GaAl₃N₃P (Amm2), V_{P}⁰, relative to the pure elements, supercell of 64 atoms
functional: MACE-MPA-0 (machine-learned potential)
formation energy E_f: 0.08 eV

Sr₂CuGaO₃S (P4/nmm), (100)-oriented surface, 7.7-Å-thick slab
functional: HSE12
CBM depth below vacuum: 2.53 eV

TiAu₃Zn₂ (P4/mmm), Mg_{Zn}, 1 of 8 replaced
functional: HSE06
remark: doubtful
net spin magnetic moment per cell: 4.596 μB

rock salt radium oxide, (110)-oriented surface, 4.0-Å-thick slab
functional: PBEsol
E_vac − E_VBM: 3.05 eV

Pb3CdSn2S6 (P-1), neutral Sn-on-Pb antisite (site 1 of 2), 36-atom cell
functional: PBEsol
mean radial shift ⟨Δr⟩ of the defect's first neighbours (negative if inward): -0.047 Å
maximum displacement of a host atom from its unrelaxed position: 0.058 Å

copper(I) tetracyanoborate (P4̄3m), Sb_{C}, 1 of 16 replaced
functional: PBEsol+SOC
remark: doubtful
net spin magnetic moment per cell: 0.321 μB
maximum local spin moment: 0.079 μB
magnitude of the largest atomic orbital magnetic moment: 0.000 μB

ZrVSb (I4/mmm)
functional: r2SCAN
density of electronic states g(E) within roughly 0.2 eV on either side of the Fermi level: 0.561 states/eV per atom

RuAg₆Pd₂ (Immm)
functional: r2SCAN
density of electronic states g(E) within roughly 0.4 eV on either side of the Fermi level: 0.477 states/eV per atom
degree of spin polarisation around EF: -43.81 %
maximum local spin moment: 2.106 μB